DFT results

With HSE, we obtain for monoclinic Sr₈PtAu [#12] an average volume per atom of 48.3 Å^3/atom. With LDA, we obtain for Cd6ZnSe7 [R3m] an average volume per atom of 26.7 Å^3/atom. With HSE, we obtain for rhombohedral InAl₄SbAs₄ [#160] (-1% isotropic strain within the (112̄0) plane) an average volume per atom of 24.9 Å^3/atom. With vdW-DF3-opt1, we obtain for tetragonal Ti₂Ag₂NiCuZn₂ [#115] an average volume per atom of 14.2 Å^3/atom.